## Ni3In2 (P-3m1, #164)
PET-OMat-S (machine-learned potential) results
bulk modulus: 110 GPa

## AgGa2S3Br (Cm, #8), on the lattice of AgGa2S3I
PET-MAD-S 1.6 (machine-learned potential) results
bulk modulus: 31 GPa

## Tl4IrS4 (C2/m, #12)
DFT-PBEsol results
bulk modulus: 51 GPa

## Sc3Pt2Ag (P4/mmm, #123)
MACE-MPA-0 (machine-learned potential) results
bulk modulus: 102 GPa

## LaHI2 (P63/mmc, #194)
vdW-DF results
bulk modulus: 17 GPa

## barium hexaboride (BaB6) (Pm-3m, #221)
DFT-r2SCAN results
bulk modulus: 149 GPa

## Zn5In2S8 (I-4m2, #119)
PET-OMat-S+D3(BJ) (machine-learned potential) results
bulk modulus: 57 GPa

## TaMo7 (P4/mmm, #123)
EAM (force field) results
bulk modulus: 259 GPa

## Nb4Al3 (P6/mmm, #191)
DFT-r2SCAN results
bulk modulus: 165 GPa

## MgTi3Ru4 (R-3m, #166), on the lattice of MgTi3Fe4
SevenNet-0 (machine-learned potential) results
bulk modulus: 320 GPa

## Sr3SnS (Pm-3m, #221)
vdW-DF2 results
bulk modulus: 29 GPa

## AgNi2IO6 (R3, #146)
PET-OMat-S (machine-learned potential) results
remark: not the ground state
bulk modulus: 119 GPa

## Ni2CuIn2 (P-3m1, #164)
MACE-MPA-0 (machine-learned potential) results
bulk modulus: 97 GPa

## Hf3Co4Ge4 (Immm, #71)
PET-OMat-S (machine-learned potential) results
bulk modulus: 168 GPa

## Ni2Ag2Cu3Al3 (Cm)
PET-OMat-S (machine-learned potential) results
bulk modulus: 113 GPa

## Cd2ZnTe3 (P3m1, #156)
MACE-MPA-0 (machine-learned potential) results
bulk modulus: 37 GPa

## CaBeNH (P3m1, #156)
SevenNet-0 (machine-learned potential) results
bulk modulus: 79 GPa

## Nb2Ru (I4/mmm, #139)
PET-OMAD-S (machine-learned potential) results
bulk modulus: 206 GPa

## NiPtSi2 (Pmc21)
DFT-PBEsol results
bulk modulus: 191 GPa

## NaCd2InSe4 (I-42m, #121)
DFT-PBEsol results
bulk modulus: 41 GPa

## CaBi2S4 (R-3m, #166)
rev-vdW-DF2 results
bulk modulus: 38 GPa

## Al5Ga3N4As4 (Cm)
DFT-PBEsol results
bulk modulus: 96 GPa

## Zn3Al2Se6 (R3, #146)
MACE-MPA-0 (machine-learned potential) results
bulk modulus: 46 GPa

## CaZnSb2 (I4/mmm)
PET-OMAD-S (machine-learned potential) results
bulk modulus: 45 GPa

## Pd5Al (Pmmn, #59)
MACE-MPA-0 (machine-learned potential) results
bulk modulus: 155 GPa

## Zn3Se2Te (I-4m2)
PET-MAD-S 1.6 (machine-learned potential) results
bulk modulus: 55 GPa

## RbLiTiF6 (P312)
DFT-PBEsol results
bulk modulus: 28 GPa

## Kr (P63/mmc)
MACE-MPA-0+D3(BJ) (machine-learned potential) results
bulk modulus: 3 GPa
experiment: Kr (fcc, Fm-3m): bulk modulus 3.5 GPa (0 K, adiabatic)

## ZrPdCuIn (P-43m, #215)
PET-OMAD-S (machine-learned potential) results
bulk modulus: 130 GPa

## Mg2NiCd (Fm-3m, #225)
DFT-HSE06 results
bulk modulus: 69 GPa

## Co2Pd3Ni3 (Pmmm, #47)
DFT-r2SCAN results
bulk modulus: 192 GPa

## ZnInGeAs3 (Cm)
MACE-MPA-0 (machine-learned potential) results
bulk modulus: 56 GPa